Computed values

formula & symmetry & theory & NN Rh–B separation [Å] \\
\hline
Rh$_{5}$B$_{2}$ & C2/c, #15 & DFT (r2SCAN) & 2.14 \\